Calculated properties

## NbMoO4 [I-4m2], (100) surface, 7.9 Å film
rev-vdW-DF2 results
remark: doubtful: it includes the strain energy of another functional's geometry
surface energy per unit area: 1.38 J/m²

## tetragonal Zr<sub>4</sub>Mn [I4/m]
HSE06 results
remark: doubtful: it includes the strain energy of another functional's geometry
ΔH<sub>f</sub>: 0.27 eV/atom

## orthorhombic Cd<sub>2</sub>SnSe<sub>4</sub> [Fmm2]
HSE06 results
theoretical bandgap energy: 2.05 eV

## Cu4Cd2SiGeSe4Te4 [P1]
AM05 results
remark: doubtful: it includes the strain energy of another functional's geometry
ΔH<sub>f</sub>: -0.23 eV/atom